Simulation summary

At the DFT-r2SCAN level, the copper tungsten oxide Cu2WO4 (P-1) (element: W) shows a mean screening shift of W 4f7/2 of 0.78 eV.